Simulation summary

Compound & Symmetry & Theory & Result \\
\hline
AgMg(110) on Ta-ended Ta2N(0001) (ε-Fe2N structure) & - & r²SCAN+rVV10 & ideal work of separation (W$_{sep}$) 3.07 J m⁻²; min(W$_{sep}$, 2γ_metal) 2.18 J m⁻²; θ$_{c}$ 0 deg; interface distance d$_{int}$ 2.43 angstrom \\
1L-bismuth oxychloride/1L-molybdenum sulfide selenide & - & HSE06 with r²SCAN's spin-orbit shift & calculated bandgap of the bottom layer 1.94 eV; calculated bandgap of the top layer 3.51 eV \\
Ti3SiC2 & P63/mmc & r²SCAN+rVV10 & W$_{ad}$ on Ru(0001) (r²SCAN+rVV10) 5.53 J m⁻²; ratio of work of adhesion to work of cohesion for the interface with Ru(0001) (DFT, r2SCAN+rVV10) 0.858 \\
titanium cobalt antimonide (100)/barium stannate (100) junction, fit 2 & - & r²SCAN+rVV10 with HSE06 band edges & hole barrier from the film into the substrate 2.53 eV; electron barrier from the substrate into the film 1.35 eV \\